First-principles data

cubic HfO2(111)/SrF2(111) interface / r2SCAN+rVV10 with HSE06 band edges / valence-band offset (HfO2 minus SrF2): 2.62 eV / conduction-band offset (HfO2 minus SrF2): -1.02 eV
Mg2GeO4(111)/CaNb2O6(100) junction / r2SCAN+rVV10 / separation work: 2.60 J m-2 / shortest nearest-neighbor distance across the interface: 2.00 Å / interfacial dipole energy: 3.15 eV